DFT results

With ωB97X-D3(BJ), we obtain for the silylation channel of the gas-phase InF3 + Si2H6 reaction leading to In(SiH3)F2 + SiH3F an In-Si distance (new bond, first product) of 2.51 Å, a first-product Mayer bond order for the newly created In–Si bond of 0.95, a Hirshfeld charge q(In) in the first product of 0.68 e, a distance between the newly bonded Si and F atoms in the second product of 1.61 Å, a BO_Mayer(Si–F) of the new bond in product 2 of 1.06 and a net charge on Si in the second product from Hirshfeld population analysis of 0.43 e.